Calculated properties

Mg2GeSiO6 (Cc, no. 9), +2.4% uniaxial strain along [001], other dimensions held
functional: DFT (r2SCAN)
strain energy: 4.319 meV atom⁻¹
uniaxial stress σ (positive in tension): 5.900 GPa

CaV2O6 (C2/m), +2.4% biaxial strain in the (001) plane
functional: DFT (r2SCAN)
strain energy: 4.153 meV atom⁻¹
direction-averaged in-plane stress σip (positive for tension): 2.072 GPa

hcp nickel (P63/mmc, no. 194), +3% uniaxial strain along [0001], other dimensions held
functional: MEAM (force field)
strain energy: 10.48 meV atom⁻¹
uniaxial stress σ (positive in tension): 9.861 GPa

CaPt2Au4 (I4/mmm), +1.2% uniaxial strain along [110]
functional: PET-OMat-S (machine-learned potential)
strain energy: 1.307 meV atom⁻¹
uniaxial stress σ (positive in tension): 1.811 GPa

Mg2Sc2O5 (P63/mmc, no. 194), -4.5% uniaxial strain along [1-100]
functional: DFT (r2SCAN)
strain energy: 11.33 meV atom⁻¹
uniaxial stress σ (positive in tension): -6.064 GPa

Fe3Co4Ni5 (Pmm2, no. 25), +1% biaxial strain in the (001) plane
functional: PET-OMat-S (machine-learned potential)
strain energy: 1.331 meV atom⁻¹
direction-averaged in-plane stress σip (positive for tension): 1.902 GPa

ScAg3As2O8 (C2/m, no. 12), +2.4% biaxial strain in the (100) plane
functional: DFT (r2SCAN)
strain energy: 5.292 meV atom⁻¹
direction-averaged in-plane stress σip (positive for tension): 2.824 GPa

alpha-mercury sulfide, -0.75% biaxial strain in the (11-20) plane
functional: HSE06+D3
strain energy: 0.434 meV atom⁻¹
direction-averaged in-plane stress σip (positive for tension): -0.294 GPa

Ge2SeTe (Cm, no. 8), +1.5% biaxial strain in the (001) plane
functional: DFT (PBEsol)
strain energy: 2.375 meV atom⁻¹
direction-averaged in-plane stress σip (positive for tension): 1.108 GPa

strontium indate (Ama2, no. 40), -0.75% biaxial strain in the (001) plane
functional: PET-OMAD-S+D3(BJ) (machine-learned potential)
strain energy: 0.685 meV atom⁻¹
direction-averaged in-plane stress σip (positive for tension): -0.918 GPa

FeCoPd4Ni10 (C2/m, no. 12), -0.5% uniaxial strain along [010]
functional: PET-OMat-S (machine-learned potential)
strain energy: 0.177 meV atom⁻¹
uniaxial stress σ (positive in tension): -0.923 GPa

beta′-AgCd, +2.25% biaxial strain in the (001) plane
functional: PET-OMat-S (machine-learned potential)
strain energy: 1.209 meV atom⁻¹
direction-averaged in-plane stress σip (positive for tension): 0.501 GPa

Cu3AsSe4 (P-43m, no. 215), -3% uniaxial strain along [001]
functional: PET-OMat-S (machine-learned potential)
strain energy: 2.035 meV atom⁻¹
uniaxial stress σ (positive in tension): -0.965 GPa

strontium stannate (Imma, no. 74), +3.6% uniaxial strain along [010], other dimensions held
functional: DFT (PBEsol)
strain energy: 12.07 meV atom⁻¹
uniaxial stress σ (positive in tension): 8.014 GPa

SrO2 (I4/mmm), +2% uniaxial strain along [100]
functional: r²SCAN+SOC
strain energy: 2.436 meV atom⁻¹
uniaxial stress σ (positive in tension): 2.826 GPa

A15 Cr3Ge, -1.5% biaxial strain in the (111) plane
functional: DFT (PBEsol)
strain energy: 8.675 meV atom⁻¹
direction-averaged in-plane stress σip (positive for tension): -7.485 GPa

InGaAs2 (P3m1, no. 156), +0.8% biaxial strain in the (10-10) plane
functional: PET-MAD-S 1.6 (machine-learned potential)
strain energy: 1.364 meV atom⁻¹
direction-averaged in-plane stress σip (positive for tension): 0.996 GPa

Ga7As6Sb (R3m, no. 160), +3% biaxial strain in the (0001) plane, other dimensions held
functional: DFT (r2SCAN)
strain energy: 20.52 meV atom⁻¹
direction-averaged in-plane stress σip (positive for tension): 4.441 GPa

cesium lead iodide (Cmcm, no. 63), +1.6% biaxial strain in the (001) plane
functional: WC
strain energy: 0.959 meV atom⁻¹
direction-averaged in-plane stress σip (positive for tension): 0.323 GPa

Y4SeTe5 (C2/m, no. 12), +2.4% biaxial strain in the (010) plane, other dimensions held
functional: DFT (r2SCAN)
strain energy: 9.254 meV atom⁻¹
direction-averaged in-plane stress σip (positive for tension): 1.726 GPa

ZnHg4Se2Te3 (I-4m2), +1% biaxial strain in the (001) plane
functional: DFT (r2SCAN)
strain energy: 0.819 meV atom⁻¹
direction-averaged in-plane stress σip (positive for tension): 0.416 GPa

Pd2Co3Pt2Ni (I-4m2, no. 119), +0.75% biaxial strain in the (100) plane
functional: EAM (force field)
strain energy: 0.857 meV atom⁻¹
direction-averaged in-plane stress σip (positive for tension): 1.406 GPa

LaSc3As4Se4 (Pm, no. 6), +1.5% biaxial strain in the (010) plane
functional: DFT (r2SCAN)
strain energy: 3.617 meV atom⁻¹
direction-averaged in-plane stress σip (positive for tension): 1.801 GPa

Ti2FeIr2CuGa2 (P-4m2), -0.5% biaxial strain in the (001) plane
functional: MACE-MPA-0 (machine-learned potential)
strain energy: 0.382 meV atom⁻¹
direction-averaged in-plane stress σip (positive for tension): -0.875 GPa

Sc3SiS2 (Immm), -1% biaxial strain in the (001) plane
functional: PET-OMat-S (machine-learned potential)
strain energy: 2.155 meV atom⁻¹
direction-averaged in-plane stress σip (positive for tension): -1.872 GPa

Cr3Hf2Ta3C8 (P2/m), +4.5% uniaxial strain along [001]
functional: PET-OMat-S (machine-learned potential)
strain energy: 21.92 meV atom⁻¹
uniaxial stress σ (positive in tension): 15.20 GPa

Ti3Nb2C4 (C2/m, no. 12), -3.6% biaxial strain in the (010) plane
functional: PET-OMat-S (machine-learned potential)
strain energy: 47.90 meV atom⁻¹
direction-averaged in-plane stress σip (positive for tension): -19.32 GPa

Co4PtAl5 (P4/mmm, no. 123), +1.6% biaxial strain in the (001) plane
functional: SevenNet-l3i5 (machine-learned potential)
strain energy: 3.445 meV atom⁻¹
direction-averaged in-plane stress σip (positive for tension): 2.877 GPa

C14 TaCo2, +4.5% uniaxial strain along [11-20], other dimensions held
functional: EAM (force field)
strain energy: 20.93 meV atom⁻¹
uniaxial stress σ (positive in tension): 10.74 GPa

Zr6MoWN12 (Cm), +0.5% uniaxial strain along [010]
functional: DFT (r2SCAN)
strain energy: 0.276 meV atom⁻¹
uniaxial stress σ (positive in tension): 1.669 GPa

Ru2Al3 (I4/mmm, no. 139), -0.75% uniaxial strain along [100]
functional: DFT (PBEsol)
strain energy: 0.671 meV atom⁻¹
uniaxial stress σ (positive in tension): -2.132 GPa

Hg3Zn3Se4Te2 (P3m1, no. 156), +1% biaxial strain in the (0001) plane
functional: SOGGA
strain energy: 1.370 meV atom⁻¹
direction-averaged in-plane stress σip (positive for tension): 0.869 GPa